monoclinic Ba2Ag2Al2Ga3Sn [No. 5] by DFT-PBEsol => volume 23 Å³ per atom
hexagonal La6ZnBi2 intermetallic [No. 189] by PET-OMat-S (machine-learned potential) => volume 34 Å³ per atom
SrS2O [Aea2] by LAK => volume 24 Å³ per atom
monoclinic CaSnGe3O9 [No. 5] by rigid-ion Morse (force field) => volume 14 Å³ per atom
Pd4Ni5 [I4/mmm] by HISS => volume 14 Å³ per atom
triclinic Ag4Cu5 intermetallic [No. 2] by DFT-PBEsol => volume 14 Å³ per atom
orthorhombic Ni3Cu2Al5 intermetallic [No. 65] by DFT (r2SCAN) => volume 12 Å³ per atom
rhombohedral lithium nitride (LiN3) [No. 166] by MACE-MPA-0 (machine-learned potential) => volume 12 Å³ per atom